| Compound | Symmetry | Theory | Result |
|---|---|---|---|
| Ba2Mg2As3 | C2/m | r²SCAN+rVV10 | me*[010] 0.33 m_0; electron effective mass at 11° from [101] 0.56 m_0; electron effective mass at 10° from [10−1] 4.8 m_0 |
| Na3CePu3S8 | R-3m | r²SCAN+rVV10 | effective mass of electrons in the (001) plane 50 m_0 |
| HfTi2O6 | C2/m | DFT (r2SCAN) | me*[010] 0.92 m_0; CB effective mass me* at 28° from the a* direction 1.2 m_0; me* (28° from [001]) 9.6 m_0 |
| Co2CrV3(PO4)6 | P1 | r²SCAN+U | me* (11° from [001]) 15 m_0; CB effective mass me* at 10° from the a* direction 25 m_0; conduction-band effective mass 14° off the ac-plane normal 35 m_0 |